Computed values

Crystal	Symmetry	Case	Method	Remark	Result
ordered Mg0.2Cd0.8O	I-4	-	SevenNet-l3i5 (machine-learned potential)	-	elastic tensor component C44 38.67 GPa; isotropic Poisson ratio (VRH) 0.391; longitudinal wave speed cL in a polycrystal 4.795 km s⁻¹; polycrystalline shear wave velocity 2.028 km s⁻¹; Debye temperature from elastic constants 270.7 K
Mn4ZrTiSe8	P-1	-	PET-OMat-S (machine-learned potential)	-	Hill shear modulus 28.95 GPa; E_Hill 69.96 GPa; max. Γ phonon freq. (computed cell) 226.0 1/cm; ΔE_mix vs. C2/m Mn2TiSe4 and C2/m Mn2ZrSe4 5.289 meV/atom; isotropic Poisson ratio (VRH) 0.208; longitudinal wave speed cL in a polycrystal 3.760 km s⁻¹
Ti4NbGe3	I4/mcm	(101) surface, 4.5 Å film	HSE	-	N(E) within ~0.2 eV of EF 0.619 states/eV per atom
Be2HgZnSe4(010) surface	Cm	7.7 Å thick	GGA-PBEsol	-	electron affinity (EA) 3.92 eV
Hf2Sn2Ge4SO15	Cm	pair in the middle configuration	mBEEF	doubtful: it includes the strain energy of another functional's geometry	pair association energy (negative favors association) -0.357 eV
FeIr2Pd(11-20) surface	R-3m	5.4 Å thick	HSE	-	N(E) within ~0.2 eV of EF 0.552 states/eV per atom; degree of spin polarisation around EF -23.83 %; largest single-site spin moment (m_max) 3.498 μB
InSiTe3	-	2D sheet	LDA	-	electron affinity (EA) 4.69 eV
MnIr3	Pm-3m	(111) surface, 6.5 Å film	BEEF-vdW	doubtful: it includes the strain energy of another functional's geometry	surface formation energy 2.31 J m⁻²
PbS2	Pa-3	aluminum substitutional on lead, 1 of 16 replaced	GGA-PBEsol	-	ΔE_sub -0.49 eV
MgCu2In(110) surface	Fm-3m	4.4 Å thick	GGA-PBEsol	-	vacuum work function 4.03 eV
SrHf3N4	P63/mmc	P substituting for N (6-fold site), 1 in 24	r²SCAN	-	unit cell dimension a 3.280 Å; c-axis lattice parameter 22.46 Å; ⟨d⟩ from the doped site to its 6 NNs 2.482 Å; relative variation of the volume per atom 2.283 %
MnSn4Te5(110) surface	I4	13.8 Å thick	GGA-PBEsol	not the ground state	surface formation energy 0.32 J m⁻²
Sn6Ge14As	P1	distant pair	r²SCAN	-	shortest As–As distance 4.915 Å
BaGaAlTe4	P4/nbm	(100) surface, 4.2 Å film	HSE	-	calculated band gap 2.65 eV
Co2Pt4Ni3	C2/m	(100) surface, 12.2 Å film	r²SCAN	-	vacuum work function 5.08 eV
B5PAs3Sb(11-20) surface	R3m	6.8 Å thick	GGA-PBEsol	-	surface formation energy 1.48 J m⁻²
Sc2Ni5Cu5	Pmmm	-	r2SCAN+SOC	-	N(E) within ~0.4 eV of EF 0.693 states/eV per atom
BaPbTiNbO6	I4/mmm	-	rMS-RPBEl	doubtful: it includes the strain energy of another functional's geometry	heat of formation -2.42 eV atom⁻¹
Zr5TaGe4	P4/m	antimony substitutional on germanium, 1 of 12 replaced	r²SCAN	-	unit cell dimension a 7.117 Å; c-axis lattice parameter 3.790 Å; ⟨d⟩ from the doped site to its 9 NNs 2.868 Å; relative variation of the volume per atom 1.415 %
PtPd4Cu4(110) surface	I4/mmm	11.4 Å thick	optPBE-vdW	doubtful: it includes the strain energy of another functional's geometry	surface formation energy 1.56 J m⁻²
Al2Ga4Te3S3	Cm	-	SCAN+rVV10	-	cell volume per atom 25.6 Å^3/atom
ZrSnPt2S8	P-3m1	neutral Sn-on-S antisite (site 2 of 4), 36-atom cell	r2SCAN+D3(BJ)	doubtful	total spin moment per cell 0.166 μB; largest single-site spin moment (m_max) 0.015 μB
Cs2SrSn2S4	C2/m	aluminum substitutional on tin, 1 of 6 replaced	PBEsol+D3(BJ)	doubtful: it includes the strain energy of another functional's geometry	ΔE_sub -0.50 eV
Ca2PF	Pmmn	(010) surface, 6.4 Å film	SevenNet-l3i5 (machine-learned potential)	-	surface formation energy 0.74 J m⁻²
Pd5Te2(001) surface	C2/m	11.8 Å thick	HSE	doubtful: it includes the strain energy of another functional's geometry	surface formation energy 0.71 J m⁻²
DyTi2Ga4	I4/mmm	-	r²SCAN	-	magnetization M 0.96 Bohr magnetons per atom
Na3Ba3AsSb2	-	thin film exposing the (10-10) face, approximately 7 Å thick, indexed in the ordered unit cell, with Sr on the outermost Ba sites	GGA-PBEsol	-	ionization energy 3.26 eV
AgIn2AsSe2(100) surface	I-4m2	10.7 Å thick	r2SCAN+D3(BJ)-ATM	-	surface formation energy 0.57 J m⁻²
CuO	Fm-3m	-	r²SCAN	-	calculated band gap 0.00 eV
TiMo3S5Se3	Cm	antimony substitutional on molybdenum (site 3 of 3), 1 of 6 replaced	r2SCAN+D3(BJ)	-	ΔE_sub 3.92 eV
TaPt5	C2/m	(110) surface, 14.1 Å film	GGA-PBEsol	-	calculated band gap 0.00 eV
Nb2CN	P-6m2	neutral nitrogen vacancy (site 1 of 2), calculated in a cell of 48 atoms	r2SCAN+SOC	-	N(E) within ~0.4 eV of EF 0.455 states/eV per atom